Simulation summary

Formula	Space group	Functional	net magnetic moment μ [μB per atom]
monoclinic Ba3MoNaO6	C2/c	r2SCAN+U	0.09
Eu2Mn(BO3)2	C2/m	r2SCAN+U	0.82